When the oxygen vacancy (V_O) close to the interface of gallium-terminated GaAs(001) with Al2O3 (0.1 Å into the amorphous Al2O3 from interface 1, the upper cation-terminated (001) face of GaAs against Al2O3) is calculated with TASK (remark: one site in one model; shallow levels aren't counted; includes a wider rearrangement of the stack; a lower structure may be missing), the stable charge with the Fermi level at the VBM of GaAs is 2 e and the stable charge with the Fermi level at the CBM of GaAs is 0.00 e.